First-principles data

HSE06 on r2SCAN+rVV10 geometries run on free-standing cubic (P-43m) HfO2(111) slab with 4 cation layers, bare, held to its symmetry (remark: not checked against measurements; keeps its phase only while its symmetry is held) finished: specific surface energy (mean of both faces) = 1.12 J/m², relative energy with the bulk monoclinic (P21/c) phase set to zero = 572.6 meV per cation, absolute vacuum-level difference between the two surfaces = 0.04 eV
LDA on r2SCAN+rVV10 geometries run on vacuum-separated ZrO2 (100) slab containing 12 cation layers and constructed from the monoclinic structure (space group P21/c), bare (remark: not checked against measurements) finished: specific surface energy (mean of both faces) = 1.82 J/m², relative energy with the bulk monoclinic (P21/c) phase set to zero = 261.6 meV per cation, absolute vacuum-level difference between the two surfaces = 0.02 eV